Computed values

compound	symmetry	system	method	D(E) averaged from about 0.2 eV below to about 0.2 eV above E$_{F}$ [states/eV per atom]
ScSe (scandium monoselenide)	#187	(11$\bar{2}$0) surface, 5.4 Å film	r2SCAN meta-GGA	0.753